Computed values

According to transition-state theory on ωB97M-V//r²SCAN+rVV10, the reaction O-H* + Hf(NMe2)4 → O-Hf(NMe2)3* + HNMe2 (Hf(NMe2)4 = tetrakis(dimethylamido)hafnium) at a full inhibitor layer of bis(dimethylamino)dimethylsilane (bound by SiMe2(NMe2)2 + H* → SiC4H12N* + C2H7N; 2.3 per nm²), less one molecule per cell, on hydroxylated monoclinic ZrO2(-111), with 4.5 bridging OH per nm² (1.33 nm² cell, gas at 10 Pa) (remark: not checked against measurements; with estimated vibrations) has a Arrhenius activation energy of the reaction from the adsorbed state (250 °C) of 0.52 eV, a log10 of the rate constant of the reaction from the adsorbed state in s⁻¹ (250 °C) of 8.1, a log10 of the reverse rate constant in s⁻¹ (250 °C) of 7.1 and a log10 of the reaction probability per collision (250 °C) of 0.0. At the transition-state theory on optB88-vdW//r²SCAN+rVV10 level, the reaction [C4H10O3Si]H* + Ru(EtCp)2 → [C4H10O3Si]Ru(EtCp)* + EtCpH (Ru(EtCp)2 = bis(ethylcyclopentadienyl)ruthenium) at a full inhibitor layer of butyltrihydroxysilane (bound by Si(nBu)(OH)3 → SiC4H11O3* + H*; 2.8 per nm²) on SiOCH model surface of methylated a-SiO2 (2.8 Si-CH3/nm², 1.4 OH/nm²) (1.45 nm² cell, gas at 10 Pa) (remark: not checked against measurements; one patch of a glass that a learned potential made; the slab may have a lower form; with estimated vibrations) shows a Arrhenius activation energy of the reaction from the adsorbed state (250 °C) of 2.22 eV, a log10 of the rate constant of the reaction from the adsorbed state in s⁻¹ (250 °C) of -8.2, a log10 of the reverse rate constant in s⁻¹ (250 °C) of 5.0, a Arrhenius activation energy of desorption of the gaseous product (250 °C) of 1.53 eV, a log10 of the rate constant of desorption of the gaseous product in s⁻¹ (250 °C) of 4.5 and a log10 of the reaction probability per collision (250 °C) of -17.7. According to transition-state theory on optB88-vdW//r²SCAN+rVV10, the reaction MoO2Cl2 → MoOCl2* + O* at a full inhibitor layer of pyridine (bound by pyridine → C5H4N* + ½ H2; 4.7 per nm²) on bare tungsten(110) (1.48 nm² cell, gas at 10 Pa) (remark: not checked against measurements; from a constrained structure, not a true saddle; the adsorbed precursor is ionized, so this holds only at about one per cell; the inhibitors move aside, over an unknown barrier; the rate leaves out the wait in a deeper state, so may be far too fast; the top may be a constrained point on the way into the layer; with estimated vibrations) has a Arrhenius activation energy of the reaction from the adsorbed state (400 °C) of 0.75 eV, a log10 of the rate constant of the reaction from the adsorbed state in s⁻¹ (400 °C) of 6.4 and a log10 of the forward rate per site in s⁻¹, ignoring the reverse reaction (400 °C) of 0.8. At the transition-state theory on rev-vdW-DF2//r²SCAN+rVV10 level, the reaction Ru(C6H6)(chd) → C12H13Ru* + H* (by C-H scission; Ru(C6H6)(chd) = (benzene)(1,3-cyclohexadiene)ruthenium) on bare platinum(111) (1.07 nm² cell, gas at 10 Pa) (remark: this method missed its lab check on sticking probabilities; a lower, reacted state exists; its electronic state is in doubt; the saddle may be that of another motion) shows a Arrhenius activation energy of the reaction from the adsorbed state (250 °C) of 0.51 eV, a log10 of the rate constant of the reaction from the adsorbed state in s⁻¹ (250 °C) of 7.7, a log10 of the reverse rate constant in s⁻¹ (250 °C) of -3.6 and a log10 of the reaction probability per collision (250 °C) of 0.0. At the transition-state theory on HSE06-D3(BJ)//r²SCAN+rVV10 level, the reaction O-H* + HfCp(NMe2)3 → O-Hf(C5H5)(NMe2)2* + HNMe2 (HfCp(NMe2)3 = (cyclopentadienyl)tris(dimethylamido)hafnium) at a full inhibitor layer of 1,3-dimethylimidazol-2-ylidene (bound by IMe + H* → C5H9N2*; 0.8 per nm²) on amorphous HfO2 film surface with an areal OH density of 6.7/nm² (1.19 nm² cell, gas at 10 Pa) (remark: not checked against measurements; from a constrained structure, not a true saddle; one patch of a glass that a learned potential made; the rate leaves out the wait in a deeper state, so may be far too fast; the top may be a constrained point on the way into the layer; with estimated vibrations) shows a Arrhenius activation energy of the reaction from the adsorbed state (250 °C) of 0.43 eV, a log10 of the rate constant of the reaction from the adsorbed state in s⁻¹ (250 °C) of 8.9, a log10 of the reverse rate constant in s⁻¹ (250 °C) of -0.4 and a log10 of the reaction probability per collision (250 °C) of -2.3. At the transition-state theory on rev-vdW-DF2//r²SCAN+rVV10 level, the reaction N-H* + SnCl4 → N-SnCl3* + HCl on amorphous Si3N4 film surface with NH2 and NH site densities of 4.3 and 4.3 nm⁻², respectively (1.16 nm² cell, gas at 10 Pa) (remark: this method missed its lab check on sticking probabilities; its edge-sharing tetrahedra may be unusually reactive; one patch of a glass that a learned potential made; the saddle may be that of another motion; the slab has a lower form) shows a Arrhenius activation energy of the reaction from the adsorbed state (250 °C) of 0.65 eV, a log10 of the rate constant of the reaction from the adsorbed state in s⁻¹ (250 °C) of 7.2, a log10 of the reverse rate constant in s⁻¹ (250 °C) of 12.7 and a log10 of the reaction probability per collision (250 °C) of -0.1. According to transition-state theory on optB88-vdW//r²SCAN+rVV10, the reaction Hf(NMe2)4 → Hf(NMe2)3* + NMe2* (Hf(NMe2)4 = tetrakis(dimethylamido)hafnium) at a full inhibitor layer of 1-hexyne (bound by BuCCH → C6H9* + ½ H2; 6.1 per nm²) on bare copper(111) (1.48 nm² cell, gas at 10 Pa) (remark: not checked against measurements; a surface atom is drawn up, over an unknown barrier; from a constrained structure, not a true saddle; its electronic state is in doubt; with estimated vibrations) has a Arrhenius activation energy of the reaction from the adsorbed state (250 °C) of 3.92 eV, a log10 of the rate constant of the reaction from the adsorbed state in s⁻¹ (250 °C) of -27.9 and a log10 of the reaction probability per collision (250 °C) of -41.9. According to transition-state theory on r²SCAN+rVV10, the reaction O-H* + MoO2Cl2 → O-MoO2Cl* + HCl at a full inhibitor layer of butylamine (bound by BuNH2 + OH* → C4H10N* + H2O; 3.6 per nm²), less one molecule per cell, on amorphous Al2O3 film surface with an areal OH density of 7.2/nm² (1.11 nm² cell, gas at 10 Pa) (remark: not checked against measurements; an unconfirmed saddle; one patch of a glass that a learned potential made; the slab has a lower form; with estimated vibrations) has a Arrhenius activation energy of the reaction from the adsorbed state (400 °C) of 0.78 eV, a log10 of the prefactor of the reaction from the adsorbed state in s⁻¹ (400 °C) of 13.2, a log10 of the rate constant of the reaction from the adsorbed state in s⁻¹ (400 °C) of 7.4, a log10 of the reverse rate constant in s⁻¹ (400 °C) of 8.5 and a log10 of the reaction probability per collision (400 °C) of -0.6. At the transition-state theory on rev-vdW-DF2//r²SCAN+rVV10 level, the reaction Ru(EtCp)2 → C14H17Ru* + H* (by C-H scission, on the surface's metal atoms; Ru(EtCp)2 = bis(ethylcyclopentadienyl)ruthenium) at a full inhibitor layer of 1,3-dimethylimidazol-2-ylidene (bound by IMe → C5H7N2* + ½ H2; 3.4 per nm²) on clean (100) surface of TiN (1.78 nm² cell, gas at 10 Pa) (remark: not checked against measurements; its electronic state is in doubt; with estimated vibrations) shows a Arrhenius activation energy of the reaction from the adsorbed state (250 °C) of 1.87 eV and a log10 of the rate constant of the reaction from the adsorbed state in s⁻¹ (250 °C) of -4.5. According to transition-state theory on r²SCAN+rVV10, the reaction Ru(tmm)(CO)3 → C7H5O3Ru* + H* (by C-H scission; Ru(tmm)(CO)3 = tricarbonyl(trimethylenemethane)ruthenium) at a full inhibitor layer of acetic acid (bound by AcOH → C2H3O* + O* + ½ H2; 3.9 per nm²) on bare molybdenum(110) (1.54 nm² cell, gas at 10 Pa) (remark: not checked against measurements; an unconfirmed saddle; the inhibitors move aside, over an unknown barrier; with estimated vibrations) has a Arrhenius activation energy of the reaction from the adsorbed state (250 °C) of 0.26 eV, a log10 of the prefactor of the reaction from the adsorbed state in s⁻¹ (250 °C) of 10.6, a log10 of the rate constant of the reaction from the adsorbed state in s⁻¹ (250 °C) of 8.1, a log10 of the reverse rate constant in s⁻¹ (250 °C) of 10.5 and a log10 of the reaction probability per collision (250 °C) of -5.5. According to transition-state theory on rev-vdW-DF2//r²SCAN+rVV10, the reaction Ru(EtCp)2 → Ru(EtCp)* + EtCp* (Ru(EtCp)2 = bis(ethylcyclopentadienyl)ruthenium) on bare Co(0001) (0.84 nm² cell, gas at 10 Pa) (remark: this method missed its lab check on sticking probabilities; a higher saddle may lie on the way; a lower, reacted state exists; crowded by its periodic images) has a Arrhenius activation energy of the reaction from the adsorbed state (250 °C) of 0.58 eV, a log10 of the rate constant of the reaction from the adsorbed state in s⁻¹ (250 °C) of 6.8, a log10 of the reverse rate constant in s⁻¹ (250 °C) of -2.2 and a log10 of the forward rate per site in s⁻¹, ignoring the reverse reaction (250 °C) of 3.0. At the transition-state theory on rev-vdW-DF2//r²SCAN+rVV10 level, the reaction AlEt3 → AlEt2* + Et* (AlEt3 = triethylaluminium) at a full inhibitor layer of (dimethylamino)trimethylsilane (bound by SiMe3(NMe2) → SiC5H14N* + ½ H2; 1.9 per nm²) on bare ruthenium(0001) (1.57 nm² cell, gas at 10 Pa) (remark: not checked against measurements; from a constrained structure, not a true saddle; the inhibitors move aside, over an unknown barrier; the top may be a constrained point on the way into the layer; with estimated vibrations) shows a Arrhenius activation energy of the reaction from the adsorbed state (250 °C) of 1.08 eV, a log10 of the rate constant of the reaction from the adsorbed state in s⁻¹ (250 °C) of 4.0, a log10 of the reverse rate constant in s⁻¹ (250 °C) of 0.6 and a log10 of the forward rate per site in s⁻¹, ignoring the reverse reaction (250 °C) of -4.2.